Calculated properties

Within PBEsol on r2SCAN geometries, interstitial Mn (Mn_{i}) diffusion in orthorhombic TiSi [Pnma] (axes b < c < a) is found to have a magnetic moment of Mn at the transition state of 0 Bohr magnetons.
Mn incorporated on the Mo sublattice in orthorhombic Mo2C [Pbcn] was studied in PBEsol on r2SCAN geometries, where its μ(Mn) equals 2.20 Bohr magnetons.
Within RPBE on r2SCAN geometries, Mn incorporated on the Ta sublattice in hexagonal Ta5N6 [P6_3/mcm] (the lowest of the inequivalent sites) (remark: a structure wasn't relaxed in its final electronic state) is found to have a μ(Mn) of 3.88 Bohr magnetons.
The Mn_Cu–Cl_Cu defect pair in cubic Cu [Fm-3m] (108-site supercell, 2.45 Å apart, on lattice sites 2.53 Å apart, sharing 4 host neighbours) was studied in r2SCAN meta-GGA, where its μ(Mn) equals 3.95 Bohr magnetons and its μ(Cl) equals 0.02 Bohr magnetons.